{"compound": "HfTaO4", "space_group": "I-4m2", "system": "P = 12 GPa", "method": "DFT-PBEsol", "calculated E_g [eV]": 0.00}
{"compound": "Zr3HfO8", "space_group": "Amm2", "method": "revPBE", "calculated E_g [eV]": 4.20}